formula	system	functional	remark	share of the carriers on layer 3 from the bottom with 1×10¹³ electrons per cm²	share of the carriers on layer 4 from the bottom with 1×10¹³ electrons per cm²	share of the carriers on layer 1 from the bottom with 3×10¹³ electrons per cm²	share of the carriers on layer 2 from the bottom with 3×10¹³ electrons per cm²	share of the carriers on layer 3 from the bottom with 3×10¹³ electrons per cm²	share of the carriers on layer 4 from the bottom with 3×10¹³ electrons per cm²
4-layer stack of H-MoTe2 in AbA BcB CaC AbA stacking	planes listed from the bottom, A/B/C for anions, doped via symmetric top and back gates, Fermi-Dirac smearing of 300 K, atomic coordinates frozen	rev-vdW-DF2	not checked against measurements	0.22	0.07	0.32	0.32	0.23	0.12